Calculated properties

At the r²SCAN+U level, MoLaO3 (No. 62) shows a largest altermagnetic splitting of 0.16 eV, a mean altermagnetic splitting of 0.017 eV and a lead of the best altermagnetic order over the best other of 11.0 meV per magnetic atom. According to r2SCAN meta-GGA, Ca3Li (No. 123) has a calculated band gap of 0.00 eV. At the r²SCAN+D4 level, (C2H3N3)2(I2) (No. 2) shows a density of 2.55 g/cm³ and an energy above competing phases of 291 meV/atom. According to the free ion's multiplets, Ac3EuO4Se2 (No. 156) has a free f ion's effective moment at 300 K of 3.1 μB. According to r²SCAN+rVV10, Cs2AgI2Cl4 (I4/mmm) has a volume of 33.3 Å³ per atom. According to BEEF-vdW, Ta2Hf3Ge3C (No. 193) (compare: mixture) has a formation energy in BEEF-vdW of -0.683 eV per atom, a spread of the formation energy over BEEF-vdW's ensemble of 0.144 eV per atom, a spread of the energy above the mixture of its competing phases of 19 meV per atom and a share of the ensemble in which it lies below the mixture of its competing phases of 100 %. At the r²SCAN+U level, MnSiO4 (No. 12) shows a shear modulus of 73 GPa and a Young's modulus of 191 GPa. At the r2SCAN meta-GGA level, double perovskite WCrCa2O6 shows a magnetic moment of 0.20 μB per atom.